Simulation summary

[PBEsol] Si: silicon with 1 B and 1 C added, in charge state +1, structure f1f8c9: energy from the start = -0.15 eV